Calculated properties

- Ca3In2As4 [C2/c]: r²SCAN+rVV10 V/N 26.5 Å³ per atom
- tetragonal Zn4Mg8La [#139]: DFT-r2SCAN interband ε_2 at 3 eV 8.5, interband ε_2 at 5 eV 2.5
- C11H16Cl3N3OV [P21]: DFT-HSE06 largest absolute integrated magnetization in any V atomic sphere 0.70 μB, largest absolute integrated magnetization in any O atomic sphere 0.12 μB
- rhombohedral Co8HfSc3 [#160]: r²SCAN + spin-orbit coupling magnetic anisotropy energy density 0.49 MJ/m³, magnetic anisotropy energy (MAE) 0.063 meV per magnetic atom, magnetic anisotropy field H_K 2.1 T, dimensionless magnetic hardness (κ) 1.33, theoretical limit of the magnetic energy product (BH)_max 69 kJ/m³, spin-only saturation magnetization μ₀M_s 0.59 T
- tetragonal Mn12Nb [#119]: DFT-r2SCAN V_zz at the Nb nucleus -0.74 ×10²¹ V/m², EFG asymmetry parameter η at the Nb site 0.00, magnitude of e²qQ/h at the Nb site 5.75 MHz, highest Nb NQR frequency 0.958 MHz
- orthorhombic SnAg2RaSe4 [#23]: r²SCAN+rVV10 shifted to the HSE06 gap computed absorption onset relative to the band gap 1.26 eV, optical absorption edge at 10 μm⁻¹ (direct transitions only) 2.82 eV, direct-transition absorption coefficient α(589 nm) 0.60 per μm, theoretical maximum power conversion efficiency of a 0.5 μm thick solar cell from direct absorption 9.1 %
- orthorhombic C12H20Si2 [#20]: r²SCAN+rVV10 hull distance 202 meV/atom, cohesive energy of the solid 4.40 eV atom⁻¹, mass density 1.15 g/cm3
- orthorhombic GaRu6Zr5 [#71]: DFT-r2SCAN worst-axis ρ_0λ 28.3 ×10⁻¹⁶ Ω m²
- SrCo4Si6 [I-42m]: DFT-r2SCAN V_zz at the Sr nucleus 9.32 ×10²¹ V/m², EFG asymmetry parameter η at the Sr site 0.00, magnitude of e²qQ/h at the Sr site 68.7 MHz, highest Sr NQR frequency 11.5 MHz, V_zz at the Co nucleus -4.01 ×10²¹ V/m², EFG asymmetry parameter η at the Co site 0.93
- hexagonal In3AgPd2La3 [#189]: DFT-r2SCAN mean Bader atomic volume of lanthanum 23.1 Å³, mean Bader atomic volume of palladium 26.4 Å³, mean Bader atomic volume of silver 23.0 Å³, mean Bader atomic volume of indium 25.9 Å³
- K2CdU2Se6 [C2/m]: r²SCAN+rVV10 formation enthalpy -1.39 eV atom⁻¹
- tetragonal ordered Mg1.5Zn0.5In [#123]: DFT-r2SCAN hyperbolic bandwidth 0.00 eV, ⟨ε_2^inter⟩ (800–2500 nm) 20
- Ba8PtO2 [C2/m]: r²SCAN+rVV10 5d-projected local density of states at the Fermi level per eV per barium atom 0.62, 5d-projected local density of states at the Fermi level per eV per platinum atom 0.058, 2p-projected local density of states at the Fermi level per eV per oxygen atom 0.066
- tetragonal ZnRu4Ti5 [#123]: DFT-r2SCAN 3d-projected electron count per Ti site in the occupied bands 2.8, normalized first moment of the occupied Ti 3d projected density of states about E_F -2.44 eV, 4d-projected electron count per Ru site in the occupied bands 7.4, normalized first moment of the occupied Ru 4d projected density of states about E_F -3.01 eV, 3d-projected electron count per Zn site in the occupied bands 9.9, normalized first moment of the occupied Zn 3d projected density of states about E_F -7.32 eV
- orthorhombic Ni3FeP2 [#72], 57Fe Mössbauer spectrum: DFT-r2SCAN δ(Fe) relative to α-Fe 0.13 mm/s, Fe quadrupole splitting -0.22 mm/s, V_zz at the Fe nucleus -1.32 ×10²¹ V/m², EFG asymmetry parameter η at the Fe site 0.26
- trigonal VNbCAs [#164]: DFT-r2SCAN V_zz at the Nb nucleus 1.74 ×10²¹ V/m², EFG asymmetry parameter η at the Nb site 0.00, magnitude of e²qQ/h at the Nb site 13.4 MHz, highest Nb NQR frequency 2.24 MHz, V_zz at the V nucleus 1.43 ×10²¹ V/m², EFG asymmetry parameter η at the V site 0.00
- rhombohedral UY3Li4Te8 [#166]: r²SCAN+rVV10 V_zz at the Y nucleus -0.46 ×10²¹ V/m², EFG asymmetry parameter η at the Y site 0.24
- CaAg2 [Fd-3m]: DFT-r2SCAN volume-normalised absorption cross-section of a small spherical particle in water over 400–700 nm 61 μm²/μm³, volume-normalised absorption cross-section of a small spherical particle in water over 700–1350 nm 1.9 μm²/μm³
- tetragonal Zn4Pt15Co [#123]: DFT-r2SCAN computed E_g (with SOC) 0.00 eV
- hexagonal Ga3Ir2NiZr3 [#189]: DFT-r2SCAN interband ε_2 at 0.5 eV 39, interband ε_2 at 0.75 eV 24, interband ε_2 at 1 eV 26, interband ε_2 at 1.25 eV 35, interband ε_2 at 1.5 eV 31, interband ε_2 at 2 eV 23
- tetragonal Pt5Pd2Mg [#139]: DFT-r2SCAN plasma frequency 4.84 eV, Fermi velocity v_F (rms) 3.95 ×10⁵ m/s, interconnect figure of merit ρλ 9.71 ×10⁻¹⁶ Ω m², smallest intraband plasma frequency 3.76 eV, largest intraband plasma frequency 5.30 eV, resistivity–mean free path product along the best axis 8.38 ×10⁻¹⁶ Ω m²
- tetragonal SnAg3Sc4 [#123]: DFT-r2SCAN V_zz at the Sc nucleus -0.37 ×10²¹ V/m², EFG asymmetry parameter η at the Sc site 0.99, magnitude of e²qQ/h at the Sc site 1.97 MHz, highest Sc NQR frequency 0.377 MHz, V_zz at the Sn nucleus -1.33 ×10²¹ V/m², EFG asymmetry parameter η at the Sn site 0.00
- monoclinic ZrF4 [#14]: DFT-HSE06 computed bandgap energy 7.85 eV
- rhombohedral Mo3Se3I [#148]: DFT-r2SCAN average net Bader charge per Mo atom 0.84 e, average net Bader charge per Se atom -0.73 e, average net Bader charge per I atom -0.32 e